First-principles data

At the GGA-PBEsol level, Cd₅SSe₄ in #160 (+3% biaxial strain in the (001) plane) shows a harmonic mean of the directional hole effective masses of 0.397 mₑ, a strain energy of 12.55 meV atom⁻¹ and an avg. in-plane stress (+ = tension) of 2.520 GPa.
According to GGA-PBE, TiSi4C5 in R3m (+2% biaxial strain in the (0001) plane, other dimensions held) has a harmonic mean of the directional hole effective masses of 0.804 mₑ.
At the GGA-PBE level, Hf₂GeSiO₈ in #82 (+2.4% biaxial strain in the (110) plane) (remark: doubtful) shows a harmonic mean of the directional hole effective masses of 1.494 mₑ.
According to GLLB-SC, half-Heusler FeTaSb (-0.5% biaxial strain in the (001) plane) has a harmonic mean of the directional hole effective masses of 0.920 mₑ.
According to GGA-PBE, AlGaInP₃ in #44 (+3% biaxial strain in the (001) plane) has a harmonic mean of the directional hole effective masses of 0.268 mₑ, a strain energy of 13.59 meV atom⁻¹ and an avg. in-plane stress (+ = tension) of 3.072 GPa.
According to GGA-PBE, Mg2GaAl3O8 in C2/m (-2.4% biaxial strain in the (100) plane, other dimensions held) (remark: doubtful) has a harmonic mean of the directional hole effective masses of 1.661 mₑ.
At the PBE+D3 level, AuBr in P42/ncm (-1.2% biaxial strain in the (001) plane) shows a harmonic mean of the directional hole effective masses of 0.751 mₑ, a strain energy of 0.938 meV atom⁻¹ and an avg. in-plane stress (+ = tension) of -0.473 GPa.
At the GLLB-SC level, Ge₃Si₃N₈ in #5 (remark: doubtful) shows a harmonic mean of the directional hole effective masses of 1.696 mₑ.
At the PBE+D3(BJ) level, Cd₂SeSO₈ in #38 (-1.6% biaxial strain in the (001) plane) shows a harmonic mean of the directional hole effective masses of 1.625 mₑ, a strain energy of 3.152 meV atom⁻¹ and an avg. in-plane stress (+ = tension) of -2.288 GPa.
At the GGA-PBEsol level, tetragonal strontium titanium oxide (+1.5% uniaxial strain along [001]) (remark: doubtful) shows a harmonic mean of the directional hole effective masses of 1.597 mₑ.
According to WC, trigonal dilithium hexafluorozirconate (remark: doubtful) has a harmonic mean of the directional hole effective masses of 2.222 mₑ.
According to GLLB-SC, a 2D form of MgSnO₂ (-2% biaxial strain in its plane) (remark: doubtful) has a harmonic mean of the directional hole effective masses of 1.598 mₑ.